{"formula": "an extra Co atom in amorphous GeSe2", "case": "mean over cells' lowest sites", "xc": "PBEsol on r2SCAN geometries", "remark": "not checked against measurements; a learned potential made the glass; the guest binds to a flaw of the glass in some cells; charge or spin leaves the guest in some cells; this method may prefer other sites", "(0/-) defect level above the top of the valence band [eV]": 0.85}
{"formula": "gas-phase dissociative electron attachment e⁻ + SnCp(OH) → Sn(OH)⁻ + Cp", "xc": "PBE0-D3(BJ)//ωB97X-D3(BJ)", "remark": "not checked against measurements", "0 K thermochemical threshold energy [eV]": 1.76}
{"formula": "a-Al2O3 with OH coverage of 7.2 nm⁻²", "case": "O atom (bonded to C and Hf, and to Al of the surface; O-C 1.42 Å, O-Hf 2.33 Å, O-surface Al 1.85 Å) of intact adsorbed Hf(OMe)4, at a coverage of 0.90/nm²", "xc": "r2SCAN+rVV10", "remark": "one small patch, and a learned potential made the glass; the surface is metastable, as it has a lower form; partly dissociated, with a bond stretched by over 18%; a bond of the surface opens", "z coordinate relative to the highest non-hydrogen atom of the slab without adsorbate [angstrom]": 0.0}
{"formula": "bare W(110)", "case": "reaction [C5H4N]* + Hf(NEtMe)4 → NEtMe* + [C5H4N]Hf(NEtMe)3* (Hf(NEtMe)4 = tetrakis(ethylmethylamido)hafnium) at a full inhibitor layer of pyridine (bound by pyridine → C5H4N* + ½ H2; 4.7 per nm²), 1.48 nm² cell, gas at 10 Pa", "xc": "transition-state theory on rev-vdW-DF2//r2SCAN+rVV10", "remark": "not checked against measurements; a structure isn't fully relaxed; from a constrained structure, not a true saddle; with estimated vibrations", "log10 of the forward rate constant from the adsorbed state (s⁻¹) at 250 °C": -51.8}